DFT results

Within DFT-PBEsol, a neutral Ga vacancy in InGaN2 (Pmc21) (32-atom cell, from the pure elements) is found to have a defect formation energy of 7.58 eV.

Within DFT-r2SCAN, a sheet of Nb$_{2}$CS$_{2}$ (remark: doubtful) is found to have a density of states within about 0.4 eV of the Fermi level of 0.257 states/eV per atom.